Computed values

a shorted capacitor of wurtzite Ga0.67Sc0.33N (0001) between N-ended HfN(111) electrodes, 8 cation planes thick, ordered alloy with zigzag chains of the rarer cation, rock-salt HfN strained to fit the film, abrupt single-domain model, at the interface that the polarization points away from by r²SCAN+rVV10 (remark: not checked against measurements; an electrode reconstructed) → 2D density of Sc(film)···Hf(electrode) close contacts 7.0 per nm², min. contact length (film Sc to electrode Hf) 3.38 Å, average length of interfacial contacts between Sc atoms of the film and Hf atoms of the electrode 3.38 Å